Crystal & Symmetry & Case & Theory & Remark & net magnetization [μB/atom] \\
\hline
Al2Co2Ni3 & C2/m & (110)-oriented surface, 9.8 Å film & HSE06 & doubtful: the run may have ended in a false, metastable or unconverged electronic or spin state & 0.7 \\
Mn2Co3Al & Cmmm & - & HISS & - & 1.9 \\